According to r²SCAN, the (010) surface of Mn2HfWO8 [Cmmm] (3.5 Å film) (remark: not the ground state) has a net moment of 0.7 μB/atom.

At the HSE06 level, In2Ga3PSb4 [R3m] (remark: doubtful: it includes the strain energy of another functional's geometry) shows an energy of formation of -0.2 eV/atom.

At the r²SCAN level, Zr3ZnIn2 [P4/mmm] shows a density of states within about 0.2 eV of the Fermi level of 0.659 states/eV per atom.

According to TPSS, CsKSnF6 [P3m1] (remark: doubtful: the cell and its end members may not have kept one structure) has an energy of mixing from K2SnF6 and Cs2SnF6 in the P-3m1 structure of 11.48 meV/atom.